1. triclinic ZnGaAlTeSe$_3$ (P1, triclinic): r²SCAN+rVV10 shortest Al–Se distance 2.40 Å, shortest Ga–Se distance 2.42 Å, shortest Zn–Se distance 2.46 Å, shortest Ga–Te distance 2.60 Å
2. Y2MgCo (P4/mmm): r2SCAN Y 4d electron count per atom (filled states) 2.4, centroid of the occupied Y 4d PDOS (E$_F$ = 0) -1.57 eV, Co 3d electron count per atom (filled states) 7.8, centroid of the occupied Co 3d PDOS (E$_F$ = 0) -2.02 eV
3. tetragonal LaY$_2$Cu$_3$ (P4/mmm, tetragonal): r2SCAN mean Bader atomic volume of lanthanum 24.1 Å^3, mean Bader atomic volume of yttrium 16.7 Å^3, mean Bader atomic volume of copper 24.5 Å^3
4. Sc4Fe3Al16 (P4/mmm): r2SCAN electronic density of states at the Fermi level N(E$_F$) 0.36 per eV per atom
5. rhombohedral LaY$_4$Al$_2$ (R$\bar{3}$m, rhombohedral): r2SCAN La 5d electron count per atom (filled states) 2.3, centroid of the occupied La 5d PDOS (E$_F$ = 0) -1.61 eV, La 4f electron count per atom (filled states) 0.1, centroid of the occupied La 4f PDOS (E$_F$ = 0) -0.92 eV, Y 4d electron count per atom (filled states) 2.0, centroid of the occupied Y 4d PDOS (E$_F$ = 0) -1.19 eV
6. BaCo2Ge2 (I4/mmm): r2SCAN Ba 5p electron count per atom (filled states) 6.0, centroid of the occupied Ba 5p PDOS (E$_F$ = 0) -13.55 eV, Co 3d electron count per atom (filled states) 7.9, centroid of the occupied Co 3d PDOS (E$_F$ = 0) -2.04 eV, Ge 4s electron count per atom (filled states) 1.6, centroid of the occupied Ge 4s PDOS (E$_F$ = 0) -8.72 eV
7. orthorhombic V$_4$RuIr$_3$ (Pmc2$_1$, orthorhombic): r2SCAN V-3d N(E$_F$) per eV per V atom 0.53, Ru-4d N(E$_F$) per eV per Ru atom 0.14, Ir-5d N(E$_F$) per eV per Ir atom 0.12
8. orthorhombic TiNbMo$_4$ (Cmmm, orthorhombic): r2SCAN Nb quadrupolar coupling magnitude 4.08 MHz, maximum niobium nuclear quadrupole resonance (NQR) frequency 0.651 MHz
9. trigonal La$_2$MgGa$_6$ (P$\bar{3}$m1, trigonal): r2SCAN E$_{form}$ -0.58 eV atom⁻¹
10. AgMnIrO6 (P-31c): r2SCAN Ag 4d electron count per atom (filled states) 9.5, centroid of the occupied Ag 4d PDOS (E$_F$ = 0) -2.79 eV, Mn 3d electron count per atom (filled states) 4.8, centroid of the occupied Mn 3d PDOS (E$_F$ = 0) -3.76 eV, Ir 5d electron count per atom (filled states) 6.1, centroid of the occupied Ir 5d PDOS (E$_F$ = 0) -5.29 eV
11. tetragonal La$_2$Ir$_4$CuGa$_3$ (P$\bar{4}$m2, tetragonal): r2SCAN E$_{form}$ -0.69 eV atom⁻¹
12. tetragonal Y$_{12}$Fe$_2$In$_3$ (I4/mmm, tetragonal): r2SCAN (remark: metallic, and in good metals electrons carry most of the heat) Pugh's ductility index (B/G) 1.55, longitudinal wave speed c$_L$ 4.20 km/s, speed of sound (transverse waves) 2.47 km/s, Debye sound velocity v$_D$ 2.74 km/s, Θ$_D$ 268 K, minimal lattice thermal conductivity (k$_{min}$) 0.55 W/mK